Relaxed structures from a DFT study of an N vacancy near the interface of Si3N4 on Si(001)

They can include metastable forms and reference structures, such as a clean host or a free molecule. Learned potentials proposed many of the starting structures, and made any amorphous part.

A reaction's end (H20N71Si163, charge +1), relaxed in r2SCAN:
254
Lattice="11.5491 0 0 0 11.5491 0 0.5542 0.4135 28.1478" pbc="T T T"
Si 6.574 8.936 0.009
N 6.835 3.487 0.085
N 11.405 5.004 0.138
N 6.575 10.622 0.119
H 3.871 4.95 0.264
H 0.054 5.987 0.294
N 4.174 0.233 0.586
Si 9.711 0.446 0.811
Si 9.893 4.532 0.983
Si 9.724 8.455 0.951
H 4.099 3.323 1.193
Si 2.559 11.49 1.23
Si 2.388 3.354 1.273
Si 2.82 7.692 1.321
Si 5.82 3.659 1.442
Si 5.653 11.354 1.415
Si 5.215 7.803 1.507
Si 9.959 2.338 2.242
Si 2.172 5.638 2.366
Si 9.77 6.368 2.371
Si 5.864 5.798 2.537
Si 9.631 10.177 2.479
Si 2.163 9.603 2.565
Si 6.064 1.756 2.703
Si 2.201 1.683 2.787
Si 5.716 9.619 2.929
Si 0.184 5.993 3.697
Si 8.092 2.09 3.813
Si 7.885 6.005 3.78
Si 0.096 9.842 3.765
Si 0.152 2.086 3.852
Si 3.971 5.741 3.933
Si 7.829 9.805 3.953
Si 4.132 1.888 4.079
Si 3.837 9.699 4.215
Si 7.932 4.041 5.143
Si 0.181 4.067 5.134
Si 0.175 7.878 5.135
Si 0.146 0.154 5.233
Si 7.849 7.848 5.247
Si 7.912 0.195 5.28
Si 4.048 3.884 5.325
Si 3.947 7.681 5.341
Si 3.999 11.625 5.511
Si 9.829 4.027 6.543
Si 2.061 3.998 6.582
Si 6.021 3.997 6.582
Si 2.015 7.814 6.626
Si 5.932 7.81 6.613
Si 9.813 7.814 6.553
Si 6.008 0.148 6.705
Si 9.812 0.116 6.656
Si 2.008 0.162 6.708
Si 9.812 2.114 7.934
Si 2.036 2.118 7.999
Si 5.976 2.113 7.996
Si 2.052 5.903 7.973
Si 5.964 5.904 7.972
Si 9.812 5.919 7.954
Si 2.062 9.73 7.993
Si 5.969 9.721 7.993
Si 9.808 9.707 7.982
Si 4.005 2.129 9.307
Si 7.908 2.123 9.33
Si 4.006 5.933 9.297
Si 7.884 5.924 9.324
Si 4.016 9.745 9.32
Si 11.685 2.125 9.363
Si 11.711 5.908 9.352
Si 7.88 9.703 9.358
Si 11.718 9.71 9.375
Si 4.014 0.16 10.603
Si 7.891 0.156 10.609
Si 11.713 11.699 10.635
Si 3.995 4.048 10.69
Si 7.878 4.043 10.723
Si 4.012 7.822 10.712
Si 11.713 4.037 10.754
Si 7.866 7.79 10.757
Si 11.727 7.789 10.767
Si 5.949 0.204 11.925
Si 2.101 0.186 11.962
Si 5.912 4.069 12.049
Si 9.796 11.653 11.972
Si 2.109 4.064 12.106
Si 9.793 4.056 12.099
Si 2.119 7.812 12.136
Si 5.913 7.809 12.113
Si 9.792 7.765 12.12
Si 9.802 2.042 13.268
Si 5.881 2.11 13.313
Si 2.071 9.842 13.336
Si 5.975 9.856 13.281
Si 2.144 2.086 13.356
Si 9.792 9.745 13.359
Si 2.14 5.916 13.611
Si 5.878 5.897 13.568
Si 9.799 5.903 13.601
Si 7.851 2.008 14.529
Si 11.724 2.014 14.59
Si 4.045 10.018 14.571
Si 7.86 9.732 14.681
Si 11.703 9.773 14.716
Si 4.026 2.185 14.789
Si 7.808 5.837 14.925
Si 11.759 5.92 14.991
Si 4.025 5.919 15.121
Si 7.846 11.713 15.929
Si 4.12 8.219 15.97
Si 11.637 11.721 16.019
Si 4.014 0.277 16.127
Si 7.869 3.732 16.073
Si 11.718 3.786 16.088
Si 7.772 7.862 16.147
Si 11.834 7.976 16.247
Si 3.999 3.802 16.568
H 9.61 9.791 17.131
Si 9.68 0.68 17.284
Si 9.801 3.151 17.276
Si 9.737 8.303 17.312
Si 2.354 8.687 17.385
Si 6.026 11.698 17.396
Si 1.99 11.792 17.391
Si 5.909 8.532 17.458
Si 6.176 3.213 17.638
Si 1.812 3.312 17.718
N 6.072 10.129 18.187
N 2.105 10.253 18.251
N 1.628 1.647 18.471
N 6.279 1.55 18.463
N 2.768 7.435 18.53
N 5.662 7.368 18.722
H 6.379 6.649 18.769
N 9.816 4.003 18.863
N 6.664 4.341 18.931
N 1.343 4.534 18.922
H 11.578 7.179 18.896
H 6.809 10.091 18.902
N 4.026 5.105 19.426
Si 4.18 6.84 19.381
N 11.126 9.904 19.448
Si 9.925 11.171 19.404
Si 1.353 7.335 19.523
Si 9.815 8.728 19.617
Si 8.24 4.077 19.659
Si 11.341 4.258 19.744
Si 1.244 10.161 19.783
Si 0.788 1.38 20.038
N 8.742 10.095 20.127
N 10.674 0.887 20.224
Si 6.427 1.702 20.22
Si 5.388 4.317 20.17
Si 2.475 4.895 20.246
H 10.054 1.672 20.392
N 1.632 8.739 20.529
N 7.844 2.627 20.604
N 0.524 2.939 20.65
N 5.123 2.73 20.705
N 1.755 6.338 20.802
N 1.601 11.553 20.798
H 4.018 10.272 20.859
N 9.286 7.775 20.991
N 8.408 5.056 21.078
H 6.106 8.677 21.081
N 4.164 7.195 21.153
N 10.964 5.079 21.257
N 6.015 0.605 21.538
Si 2.585 7.738 21.502
N 5.798 5.128 21.644
H 6.524 5.83 21.573
Si 8.343 9.237 21.6
Si 9.607 6.162 21.671
N 3.099 4.383 21.8
N 6.618 9.248 21.752
N 4 10.426 21.869
Si 11.268 3.502 22.033
Si 8.322 3.592 21.979
Si 4.911 1.846 22.178
Si 4.289 5.722 22.158
Si 2.668 11.502 22.211
Si 5.705 10.611 22.295
N 3.199 1.597 22.381
N 9.808 2.784 22.374
H 11.578 8.824 22.452
Si 2.52 3.124 22.835
H 11.033 11.594 22.798
N 11.301 8.025 23.011
N 2.414 8.101 23.087
N 0.835 3.055 23.215
N 8.959 9.562 23.237
N 9.324 6.421 23.419
N 8.013 3.811 23.695
Si 9.823 8.107 23.813
N 2.101 10.869 23.787
N 10.899 11.548 23.808
N 8.234 0.968 23.869
N 5.463 2.127 23.852
Si 9.132 2.425 23.895
N 4.197 5.969 23.853
Si 1.091 7.466 23.885
N 1.307 5.811 23.997
N 6.048 10.888 24.005
H 4.445 7.982 24.203
Si 9.237 11.102 24.177
Si 2.667 9.278 24.277
N 3.072 3.571 24.39
H 0.542 5.306 24.428
Si 6.597 0.938 24.451
Si 8.413 5.321 24.458
N 4.308 8.894 24.626
Si 2.777 5.256 24.668
Si 12.004 2.767 24.839
N 7.06 6.292 24.843
Si 0.813 11.562 24.761
Si 5.479 5.713 24.946
N 10.299 2.526 25.072
Si 4.473 2.887 25.11
N 1.411 8.451 25.292
Si 5.556 9.817 25.264
N 1.317 1.509 25.533
N 10.117 8.412 25.539
N 11.956 4.097 25.92
N 5.148 4.289 25.875
N 8.849 10.864 25.868
N 9.091 4.862 26.021
N 11.916 10.73 26.138
N 6.599 1.032 26.204
N 7.021 8.878 26.248
Si 11.682 9.05 26.24
N 3.964 1.76 26.319
Si 10.315 3.724 26.261
Si 8.849 9.243 26.342
N 2.702 5.528 26.396
N 5.14 6.769 26.355
Si 6.772 7.13 26.356
N 4.769 10.594 26.533
Si 2.346 1.731 26.919
Si 8.02 0.397 27.034
Si 5.062 0.651 27.004
Si 4.315 5.431 26.968
H 4.035 10.058 26.977
Si 1.431 4.641 27.144
H 10.281 3.254 27.647
Si 8.532 5.076 27.666
N 7.703 6.559 27.651
Si 12.004 11.089 27.813
N 9.027 1.345 27.928
N 2.2 3.264 27.897
H 2.972 8.249 28.039
N 8.85 8.964 28.047
N 11.61 9.255 28.012
N 2.045 11.922 27.993
H 7.749 2.937 28.124
H 8.29 7.278 28.072

A reaction's end (H20N71Si163, charge +1), relaxed in r2SCAN:
254
Lattice="11.5491 0 0 0 11.5491 0 0.5542 0.4135 28.1478" pbc="T T T"
Si 6.574 8.946 0.019
H 4.878 2.164 0.052
H 7.451 2.553 0.09
N 11.472 5.05 0.108
N 6.572 10.628 0.115
N 7.133 3.538 0.227
H 0.168 6.028 0.216
N 4.149 0.126 0.564
Si 9.707 0.47 0.769
Si 2.603 3.581 0.951
Si 9.999 4.606 0.983
Si 9.725 8.483 0.966
Si 2.534 11.531 1.225
Si 2.823 7.785 1.321
Si 5.64 11.36 1.395
Si 6.097 3.794 1.52
Si 5.211 7.87 1.526
Si 10.016 2.386 2.187
Si 2.194 5.706 2.301
Si 9.812 6.424 2.381
Si 9.64 10.227 2.473
Si 2.364 1.912 2.584
Si 5.918 5.914 2.571
Si 2.156 9.676 2.592
Si 6.044 1.801 2.667
Si 5.737 9.673 2.952
Si 0.283 2.196 3.725
Si 0.237 6.069 3.685
Si 8.12 2.16 3.752
Si 7.941 6.075 3.806
Si 0.101 9.898 3.771
Si 3.98 5.786 3.902
Si 7.852 9.861 3.958
Si 4.153 1.954 4.06
Si 3.846 9.751 4.221
Si 0.216 4.124 5.093
Si 7.956 4.088 5.129
Si 0.197 7.938 5.138
Si 0.215 0.261 5.158
Si 7.927 0.269 5.251
Si 4.072 3.943 5.312
Si 3.965 7.722 5.328
Si 7.883 7.913 5.267
Si 4.016 0.137 5.492
Si 9.865 4.073 6.515
Si 9.863 0.206 6.592
Si 2.081 4.043 6.565
Si 6.043 4.046 6.57
Si 2.038 7.86 6.622
Si 5.949 7.854 6.607
Si 9.846 7.868 6.561
Si 2.03 0.216 6.69
Si 6.027 0.206 6.686
Si 9.836 2.167 7.919
Si 9.835 5.958 7.942
Si 9.842 9.787 7.946
Si 2.055 2.166 7.989
Si 5.994 2.161 7.987
Si 2.07 5.943 7.964
Si 5.986 5.946 7.966
Si 2.084 9.782 7.979
Si 5.987 9.774 7.976
Si 4.022 2.166 9.299
Si 7.929 2.162 9.318
Si 11.729 5.94 9.345
Si 4.023 5.966 9.29
Si 7.906 5.958 9.315
Si 4.035 9.787 9.309
Si 7.909 9.756 9.33
Si 11.705 2.162 9.356
Si 0.188 9.756 9.361
Si 4.029 0.196 10.599
Si 7.907 0.194 10.603
Si 11.729 0.186 10.632
Si 4.01 4.08 10.685
Si 7.894 4.076 10.718
Si 7.889 7.833 10.735
Si 4.027 7.856 10.7
Si 11.729 4.07 10.75
Si 11.74 7.825 10.752
Si 5.963 0.23 11.922
Si 2.116 0.212 11.963
Si 5.926 4.091 12.045
Si 9.81 11.678 11.971
Si 2.123 4.087 12.103
Si 9.808 4.078 12.096
Si 2.132 7.838 12.125
Si 5.932 7.837 12.098
Si 9.807 7.791 12.111
Si 5.89 2.132 13.314
Si 9.814 2.064 13.27
Si 2.082 9.861 13.334
Si 5.984 9.876 13.278
Si 2.154 2.108 13.358
Si 9.803 9.763 13.358
Si 2.15 5.937 13.606
Si 5.89 5.92 13.559
Si 9.809 5.924 13.597
Si 7.86 2.022 14.53
Si 11.734 2.026 14.597
Si 4.054 10.023 14.576
Si 7.868 9.74 14.68
Si 11.715 9.781 14.717
Si 4.033 2.193 14.793
Si 7.816 5.848 14.922
Si 11.769 5.929 14.99
Si 4.034 5.93 15.117
Si 7.852 11.721 15.925
Si 4.126 8.222 15.98
Si 11.646 11.727 16.023
Si 4.016 0.28 16.13
Si 7.87 3.743 16.077
Si 11.722 3.794 16.099
Si 7.771 7.867 16.15
Si 11.845 7.98 16.25
Si 3.999 3.806 16.573
H 9.614 9.789 17.134
Si 9.685 0.679 17.285
Si 9.8 3.154 17.281
Si 9.742 8.299 17.307
Si 2.363 8.679 17.403
Si 6.03 11.699 17.39
Si 1.993 11.786 17.405
Si 5.91 8.529 17.475
Si 6.171 3.216 17.641
Si 1.81 3.308 17.734
N 6.079 10.132 18.186
N 2.11 10.245 18.265
N 6.277 1.548 18.456
N 1.628 1.64 18.485
N 2.777 7.432 18.557
H 6.392 6.674 18.824
N 5.66 7.377 18.755
N 9.808 3.997 18.872
N 6.651 4.333 18.943
N 1.343 4.524 18.944
H 11.585 7.171 18.901
H 6.817 10.098 18.901
N 4.022 5.095 19.445
Si 4.184 6.828 19.417
N 11.127 9.886 19.447
Si 9.925 11.153 19.402
Si 1.356 7.324 19.541
Si 9.818 8.709 19.612
Si 8.228 4.063 19.664
Si 11.333 4.251 19.758
Si 1.241 10.143 19.794
Si 0.778 1.365 20.05
N 8.743 10.074 20.12
N 10.665 0.867 20.232
Si 6.412 1.682 20.215
Si 5.376 4.298 20.188
Si 2.475 4.885 20.271
H 10.042 1.653 20.39
N 7.821 2.615 20.61
N 1.63 8.725 20.555
N 5.102 2.703 20.701
N 0.5 2.925 20.656
N 1.747 6.324 20.821
N 1.585 11.531 20.809
H 3.99 10.234 20.861
N 9.289 7.757 20.985
H 6.125 8.66 21.02
N 8.387 5.045 21.08
N 4.162 7.159 21.201
N 10.945 5.067 21.273
N 5.988 0.562 21.513
Si 2.582 7.713 21.529
H 6.517 5.791 21.606
Si 8.34 9.211 21.591
N 5.79 5.089 21.673
Si 9.583 6.147 21.678
N 6.615 9.211 21.725
N 3.092 4.365 21.828
N 3.982 10.382 21.872
Si 11.238 3.483 22.038
Si 8.284 3.589 21.987
Si 4.881 1.799 22.158
Si 4.296 5.689 22.227
Si 2.65 11.462 22.223
Si 5.691 10.563 22.275
N 3.169 1.564 22.371
N 9.77 2.779 22.381
H 11.567 8.728 22.444
Si 2.494 3.091 22.838
H 11.011 11.558 22.782
N 11.287 7.958 23.041
N 2.405 8.058 23.115
N 0.806 3.025 23.212
N 8.947 9.53 23.232
N 9.241 6.417 23.418
N 7.969 3.797 23.706
N 8.205 0.927 23.848
N 5.431 2.044 23.829
Si 9.799 8.075 23.823
N 2.096 10.819 23.802
N 10.881 11.511 23.793
Si 9.082 2.4 23.89
N 4.222 5.906 23.944
Si 1.086 7.417 23.916
N 1.328 5.769 24.035
N 6.033 10.807 23.991
H 4.441 7.9 24.198
Si 9.219 11.068 24.166
Si 2.666 9.225 24.312
Si 6.57 0.865 24.428
N 3.056 3.512 24.391
H 0.557 5.248 24.439
Si 8.352 5.317 24.473
Si 2.789 5.197 24.711
N 4.303 8.784 24.678
Si 11.954 2.724 24.827
Si 0.79 11.52 24.752
N 6.993 6.25 24.947
N 10.246 2.478 25.07
Si 4.432 2.772 25.089
Si 5.444 5.6 25.108
N 1.399 8.408 25.32
Si 5.555 9.737 25.263
N 1.264 1.469 25.52
N 10.096 8.375 25.55
N 5.15 4.109 25.916
N 11.9 4.075 25.882
N 8.813 10.823 25.854
N 9.094 4.876 26.002
N 11.884 10.697 26.129
N 6.561 0.967 26.172
Si 10.271 3.694 26.234
N 3.898 1.646 26.282
N 6.989 8.81 26.288
Si 11.663 9.02 26.251
Si 8.826 9.207 26.346
N 2.73 5.42 26.429
Si 6.744 7.048 26.489
N 4.755 10.514 26.522
N 5.159 6.503 26.656
Si 2.289 1.693 26.907
Si 5.022 0.571 26.98
H 4.051 9.962 26.994
Si 7.997 11.93 27.012
Si 1.387 4.589 27.104
Si 4.29 5.092 27.162
H 5.811 2.837 27.615
H 10.227 3.268 27.629
Si 8.708 5.155 27.677
N 7.794 6.575 27.724
Si 11.984 11.07 27.802
N 9.003 1.347 27.896
N 2.081 3.198 27.858
H 3.004 8.366 28.034
N 11.608 9.246 28.022
N 2.012 11.886 27.994
H 8.353 7.334 28.111
N 8.851 8.989 28.062

A reaction's end (H20N71Si163, charge +1), relaxed in r2SCAN:
254
Lattice="11.5491 0 0 0 11.5491 0 0.5542 0.4135 28.1478" pbc="T T T"
Si 6.58 8.935 0.009
N 6.832 3.488 0.081
N 11.409 5 0.137
N 6.581 10.621 0.119
H 3.882 4.937 0.263
H 0.056 5.983 0.292
N 4.18 0.232 0.586
Si 9.717 0.444 0.809
Si 9.896 4.528 0.982
Si 9.73 8.453 0.951
H 4.099 3.319 1.2
Si 2.565 11.489 1.23
Si 2.391 3.353 1.273
Si 2.825 7.691 1.32
Si 5.823 3.66 1.443
Si 5.659 11.353 1.415
Si 5.22 7.803 1.507
Si 9.963 2.335 2.242
Si 2.177 5.637 2.365
Si 9.774 6.365 2.37
Si 5.868 5.798 2.537
Si 9.635 10.175 2.479
Si 2.167 9.602 2.565
Si 6.068 1.756 2.703
Si 2.205 1.682 2.787
Si 5.721 9.618 2.929
Si 0.188 5.991 3.696
Si 8.096 2.087 3.813
Si 7.89 6.003 3.78
Si 0.1 9.84 3.764
Si 0.156 2.084 3.852
Si 3.975 5.74 3.932
Si 7.833 9.803 3.953
Si 4.136 1.886 4.078
Si 3.842 9.698 4.215
Si 7.936 4.039 5.143
Si 0.185 4.065 5.133
Si 0.179 7.876 5.134
Si 0.15 0.152 5.234
Si 7.853 7.845 5.247
Si 7.916 0.192 5.28
Si 4.052 3.883 5.325
Si 3.951 7.679 5.341
Si 4.003 11.624 5.511
Si 9.833 4.025 6.542
Si 2.065 3.995 6.582
Si 6.025 3.995 6.581
Si 2.019 7.812 6.625
Si 5.936 7.807 6.613
Si 9.818 7.811 6.553
Si 6.012 0.145 6.705
Si 9.816 0.113 6.656
Si 2.012 0.159 6.708
Si 9.816 2.111 7.934
Si 2.04 2.116 7.999
Si 5.98 2.111 7.996
Si 2.056 5.9 7.972
Si 5.968 5.901 7.972
Si 9.816 5.916 7.954
Si 2.066 9.728 7.993
Si 5.973 9.719 7.993
Si 9.812 9.705 7.982
Si 4.009 2.127 9.306
Si 7.912 2.12 9.33
Si 4.009 5.931 9.297
Si 7.888 5.921 9.323
Si 4.02 9.742 9.32
Si 11.69 2.122 9.363
Si 11.715 5.905 9.352
Si 7.884 9.7 9.358
Si 11.722 9.707 9.375
Si 4.018 0.157 10.602
Si 7.895 11.702 10.609
Si 11.717 11.696 10.635
Si 3.999 4.045 10.69
Si 7.882 4.04 10.723
Si 4.016 7.819 10.712
Si 11.718 4.035 10.754
Si 7.87 7.787 10.757
Si 11.732 7.786 10.767
Si 5.953 0.201 11.925
Si 2.105 0.184 11.963
Si 5.916 4.066 12.049
Si 9.8 11.65 11.972
Si 2.113 4.061 12.106
Si 9.798 4.053 12.098
Si 2.123 7.809 12.136
Si 5.917 7.806 12.113
Si 9.796 7.762 12.119
Si 9.807 2.04 13.267
Si 5.885 2.107 13.313
Si 2.075 9.839 13.336
Si 5.979 9.853 13.281
Si 2.149 2.083 13.356
Si 9.797 9.742 13.359
Si 2.144 5.913 13.612
Si 5.882 5.894 13.568
Si 9.803 5.9 13.601
Si 7.855 2.005 14.528
Si 11.729 2.012 14.59
Si 4.05 10.016 14.571
Si 7.865 9.729 14.68
Si 11.707 9.77 14.716
Si 4.031 2.182 14.79
Si 7.812 5.834 14.925
Si 11.763 5.917 14.991
Si 4.029 5.916 15.121
Si 7.851 11.71 15.928
Si 4.124 8.217 15.97
Si 11.642 11.719 16.02
Si 4.02 0.274 16.127
Si 7.875 3.73 16.072
Si 11.723 3.783 16.088
Si 7.776 7.859 16.146
Si 11.838 7.973 16.248
Si 4.005 3.799 16.569
H 9.611 9.789 17.131
Si 9.685 0.677 17.284
Si 9.806 3.149 17.276
Si 9.74 8.301 17.312
Si 2.358 8.685 17.385
Si 6.032 11.696 17.396
Si 1.995 11.79 17.391
Si 5.914 8.53 17.458
Si 6.182 3.211 17.638
Si 1.817 3.31 17.718
N 6.077 10.127 18.187
N 2.111 10.251 18.251
N 6.285 1.548 18.463
N 1.634 1.645 18.471
N 2.773 7.434 18.531
N 5.667 7.365 18.721
H 6.382 6.644 18.765
N 9.822 4.001 18.863
N 6.67 4.338 18.931
N 1.349 4.532 18.922
H 11.582 7.177 18.897
H 6.813 10.087 18.903
N 4.031 5.103 19.426
Si 4.186 6.838 19.381
N 11.132 9.902 19.448
Si 9.931 11.168 19.404
Si 1.358 7.334 19.524
Si 9.821 8.726 19.617
Si 8.246 4.075 19.66
Si 11.347 4.257 19.744
Si 1.249 10.159 19.783
Si 0.793 1.378 20.038
N 8.748 10.093 20.127
N 10.68 0.885 20.224
Si 6.433 1.7 20.22
Si 5.393 4.315 20.17
Si 2.481 4.893 20.246
H 10.06 1.67 20.388
N 1.637 8.738 20.53
N 7.85 2.625 20.605
N 0.529 2.938 20.649
N 5.128 2.727 20.704
N 1.762 6.336 20.803
N 1.607 11.551 20.798
H 4.024 10.27 20.859
N 9.292 7.773 20.991
N 8.414 5.053 21.079
H 6.113 8.673 21.081
N 4.17 7.193 21.153
N 10.97 5.077 21.257
N 6.021 0.603 21.538
Si 2.591 7.736 21.502
N 5.803 5.125 21.644
H 6.53 5.826 21.572
Si 8.349 9.234 21.6
Si 9.613 6.159 21.672
N 3.105 4.38 21.8
N 6.624 9.246 21.752
N 4.006 10.424 21.869
Si 11.274 3.5 22.033
Si 8.328 3.59 21.98
Si 4.917 1.844 22.177
Si 4.295 5.72 22.158
Si 2.674 11.5 22.211
Si 5.711 10.608 22.294
N 3.205 1.595 22.381
N 9.814 2.782 22.376
H 11.584 8.823 22.455
Si 2.526 3.121 22.835
H 11.038 11.595 22.797
N 11.307 8.023 23.012
N 2.42 8.098 23.087
N 0.842 3.053 23.214
N 8.965 9.56 23.237
N 9.329 6.419 23.42
N 8.018 3.809 23.696
Si 9.829 8.104 23.813
N 2.107 10.867 23.787
N 10.905 11.546 23.808
N 8.24 0.966 23.869
N 5.469 2.124 23.851
Si 9.137 2.423 23.896
N 4.203 5.968 23.853
Si 1.098 7.464 23.886
N 1.314 5.809 23.997
N 6.054 10.885 24.004
H 4.451 7.98 24.202
Si 9.243 11.1 24.177
Si 2.674 9.275 24.277
N 3.079 3.569 24.389
H 0.55 5.304 24.429
Si 6.603 0.935 24.451
Si 8.418 5.319 24.459
N 4.314 8.891 24.626
Si 2.784 5.254 24.668
Si 12.01 2.765 24.838
N 7.066 6.29 24.843
Si 0.819 11.56 24.761
Si 5.485 5.712 24.946
N 10.305 2.524 25.074
Si 4.479 2.884 25.109
N 1.417 8.449 25.293
Si 5.563 9.814 25.264
N 1.323 1.507 25.533
N 10.123 8.41 25.539
N 11.963 4.096 25.918
N 5.155 4.286 25.874
N 8.855 10.862 25.867
N 9.097 4.859 26.022
N 11.922 10.729 26.138
N 6.606 1.031 26.203
N 7.027 8.877 26.248
Si 11.687 9.049 26.239
N 3.97 1.759 26.319
Si 10.322 3.722 26.262
Si 8.855 9.242 26.341
N 2.709 5.524 26.396
N 5.146 6.764 26.358
Si 6.777 7.128 26.357
N 4.775 10.592 26.533
Si 2.352 1.729 26.919
Si 5.069 0.649 27.004
Si 4.322 5.425 26.968
H 4.04 10.058 26.974
Si 8.026 11.945 27.034
Si 1.437 4.638 27.144
H 10.297 3.257 27.65
Si 8.534 5.074 27.666
N 7.709 6.559 27.652
Si 12.01 11.088 27.813
N 9.033 1.345 27.926
N 2.205 3.263 27.896
H 2.979 8.25 28.038
N 8.856 8.963 28.047
N 11.616 9.254 28.012
N 2.051 11.92 27.993
H 7.744 2.938 28.12
H 8.3 7.278 28.068
